Computed values

SrFeCmO4 [I4mm, No. 107] | r2SCAN+U | magnitude of the Fe spin magnetic moment with spin-orbit coupling: 3.85 μB | magnitude of the Cm spin magnetic moment with spin-orbit coupling: 6.20 μB